CaC2-type BaO₂, (001) slab by DFT-r2SCAN -> H₂O adsorption energy at a metal or metalloid cation site -0.44 eV, NH₃ adsorption energy at a metal or metalloid cation site -0.38 eV, H₂O adsorption energy minus NH₃ adsorption energy on a metal/metalloid cation -0.06 eV
Fe₇Si₄O₁₆ in No. 14, (100) slab by r2SCAN+U -> H₂O adsorption energy at a metal or metalloid cation site -1.38 eV, CO adsorption energy at a metal or metalloid cation site -0.56 eV, CO adsorption energy minus H₂O adsorption energy on a metal/metalloid cation 0.82 eV
YVW₂O₈ in No. 13, (010) slab by r2SCAN+U -> H₂O adsorption energy at a metal or metalloid cation site -1.35 eV, CO adsorption energy at a metal or metalloid cation site -0.50 eV, CO adsorption energy minus H₂O adsorption energy on a metal/metalloid cation 0.85 eV
CoO₂ in No. 12, (101̄) slab by r2SCAN+U (remark: with the H2O split) -> H₂O adsorption energy at a metal or metalloid cation site -1.48 eV, CO adsorption energy minus H₂O adsorption energy on a metal/metalloid cation 0.61 eV
orthorhombic perovskite CaVO₃, (100) slab, on: cation by r2SCAN+U (remark: with the H2O split) -> H₂O adsorption energy at a metal or metalloid cation site -1.28 eV
ferrous pseudobrookite (FeTi₂O₅), (110) slab by r2SCAN+U (remark: with the H2O split) -> H₂O adsorption energy at a metal or metalloid cation site -1.04 eV, H₂O adsorption energy minus NH₃ adsorption energy on a metal/metalloid cation 0.04 eV
normal spinel MgAl₂O₄, (100) slab by r2SCAN+U -> H₂O adsorption energy at a metal or metalloid cation site -0.74 eV, NH₃ adsorption energy at a metal or metalloid cation site -0.87 eV, H₂O adsorption energy minus NH₃ adsorption energy on a metal/metalloid cation 0.13 eV
FeVMoO₇ in No. 2, (010) slab by r2SCAN+U -> H₂O adsorption energy at a metal or metalloid cation site -0.70 eV, NH₃ adsorption energy at a metal or metalloid cation site -1.02 eV, H₂O adsorption energy minus NH₃ adsorption energy on a metal/metalloid cation 0.32 eV
NiAsO₃ in No. 162, (0001) slab, on: cation by r2SCAN+U (remark: with the H2O split) -> H₂O adsorption energy at a metal or metalloid cation site -2.43 eV
HgInGaO₄ in No. 74, (110) slab by DFT-r2SCAN -> H₂O adsorption energy at a metal or metalloid cation site -0.82 eV, NH₃ adsorption energy at a metal or metalloid cation site -0.95 eV, H₂O adsorption energy minus NH₃ adsorption energy on a metal/metalloid cation 0.14 eV
Y₃CoO₆ in No. 36, (110) slab by r2SCAN+U (remark: with the H2O split) -> H₂O adsorption energy at a metal or metalloid cation site -1.85 eV, H₂O adsorption energy minus NH₃ adsorption energy on a metal/metalloid cation -0.80 eV
ZnV₂O₄ in No. 88, (001) slab by r2SCAN+U -> H₂O adsorption energy at a metal or metalloid cation site -1.31 eV, NH₃ adsorption energy at a metal or metalloid cation site -1.30 eV, H₂O adsorption energy minus NH₃ adsorption energy on a metal/metalloid cation 0.00 eV
In₃VO₇ in No. 63, (110) slab by r2SCAN+U (remark: with the H2O split) -> H₂O adsorption energy at a metal or metalloid cation site -2.15 eV, CO adsorption energy minus H₂O adsorption energy on a metal/metalloid cation 1.72 eV
La₅Si₃O₁₃ in No. 176, (0001) slab by DFT-r2SCAN (remark: with the H2O split) -> H₂O adsorption energy at a metal or metalloid cation site -0.87 eV
Fe₂Ge₃O₈ in No. 96, (100) slab, on: cation by r2SCAN+U (remark: with the H2O split) -> H₂O adsorption energy at a metal or metalloid cation site -1.42 eV
SrZrO3 in Pnma, (001) surface by DFT-r2SCAN (remark: with the H2O split) -> H₂O adsorption energy at a metal or metalloid cation site -1.96 eV
Rh₂O₃ in No. 167, (0001) slab by DFT-r2SCAN -> H₂O adsorption energy at a metal or metalloid cation site -0.93 eV, NH₃ adsorption energy at a metal or metalloid cation site -1.25 eV, H₂O adsorption energy minus NH₃ adsorption energy on a metal/metalloid cation 0.31 eV
Ba₂VO₄ in No. 14, (011) slab, on: cation, u: V 4 by r2SCAN+U with 4 eV on V (remark: with the H2O split) -> H₂O adsorption energy at a metal or metalloid cation site -1.38 eV, CO adsorption energy minus H₂O adsorption energy on a metal/metalloid cation 1.13 eV
Gd₃InO₆ in No. 206, (111) slab, on: cation by DFT-r2SCAN (remark: with the H2O split) -> H₂O adsorption energy at a metal or metalloid cation site -2.15 eV
Gd₂TiO₅ in No. 62, (210) slab by r2SCAN+U (remark: with the H2O split) -> H₂O adsorption energy at a metal or metalloid cation site -1.41 eV, H₂O adsorption energy minus NH₃ adsorption energy on a metal/metalloid cation -0.34 eV
triclinic NiV₂O₆, (110) slab by DFT-r2SCAN -> H₂O adsorption energy at a metal or metalloid cation site -1.32 eV, CO adsorption energy at a metal or metalloid cation site -0.81 eV, CO adsorption energy minus H₂O adsorption energy on a metal/metalloid cation 0.51 eV
NiAs₂O₄ in No. 135, (110) slab, on: cation, u: Ni 5 by r2SCAN+U with 5 eV on Ni -> H₂O adsorption energy at a metal or metalloid cation site -0.62 eV, NH₃ adsorption energy at a metal or metalloid cation site -0.81 eV, H₂O adsorption energy minus NH₃ adsorption energy on a metal/metalloid cation 0.19 eV
Sc₃RhO₆ in No. 148, (011̄2) slab, on: cation by DFT-r2SCAN (remark: with the H2O split) -> H₂O adsorption energy at a metal or metalloid cation site -2.89 eV, CO adsorption energy minus H₂O adsorption energy on a metal/metalloid cation 0.88 eV
Li₂SrSiO₄ in No. 152, (101̄0) slab by DFT-r2SCAN -> H₂O adsorption energy at a metal or metalloid cation site -1.26 eV, NH₃ adsorption energy at a metal or metalloid cation site -0.83 eV, H₂O adsorption energy minus NH₃ adsorption energy on a metal/metalloid cation -0.43 eV
Ca₅Y₃Mn₃Ti₅O₂₄ in No. 1, (100) slab by r2SCAN+U (remark: with the H2O split) -> H₂O adsorption energy at a metal or metalloid cation site -1.72 eV, H₂O adsorption energy minus NH₃ adsorption energy on a metal/metalloid cation -0.63 eV
K₂PbO₃ in No. 36, (100) slab, on: cation by DFT-r2SCAN (remark: with the H2O split) -> H₂O adsorption energy at a metal or metalloid cation site -1.06 eV, H₂O adsorption energy minus NH₃ adsorption energy on a metal/metalloid cation -0.42 eV
trirutile ZnSb₂O₆, (100) slab by DFT-r2SCAN (remark: with the H2O split) -> H₂O adsorption energy at a metal or metalloid cation site -1.67 eV, H₂O adsorption energy minus NH₃ adsorption energy on a metal/metalloid cation 0.10 eV
Li₃Ni₅O₁₀ in No. 1, (011̄) slab by r2SCAN+U -> H₂O adsorption energy at a metal or metalloid cation site -0.91 eV, NH₃ adsorption energy at a metal or metalloid cation site -0.82 eV
MgZn₇O₈ in No. 8, (001) slab by DFT-r2SCAN -> H₂O adsorption energy at a metal or metalloid cation site -1.17 eV, NH₃ adsorption energy at a metal or metalloid cation site -1.23 eV, H₂O adsorption energy minus NH₃ adsorption energy on a metal/metalloid cation 0.06 eV
SrV₂O₅ in No. 59, (101) slab by r2SCAN+U -> H₂O adsorption energy at a metal or metalloid cation site -1.26 eV, NH₃ adsorption energy at a metal or metalloid cation site -1.09 eV, H₂O adsorption energy minus NH₃ adsorption energy on a metal/metalloid cation -0.17 eV
In3VO6 in R-3, (11-23) surface by DFT-r2SCAN (remark: with the H2O split) -> H₂O adsorption energy at a metal or metalloid cation site -1.44 eV, CO adsorption energy minus H₂O adsorption energy on a metal/metalloid cation 0.57 eV
Ba₃NiO₄ in No. 167, (112̄0) slab, on: cation by DFT-r2SCAN (remark: with the H2O split) -> H₂O adsorption energy at a metal or metalloid cation site -1.90 eV